First-principles data

[r2SCAN meta-GGA] gallium(III) arsenide (F-43m), F_i at the Ga-terminated core of the Lomer dislocation, Burgers vector 1/2⟨110⟩, line along ⟨110⟩, glide plane (001), core structure: 5/7 ring, one defect per 16.0 Å of line (remark: the crystal between the cell's cores is strongly sheared): shortest interatomic distance from F in the bulk crystal (charge state -1) = 2.30 Å, q_Löwdin(F), bulk, defect charge -1 = -0.52 e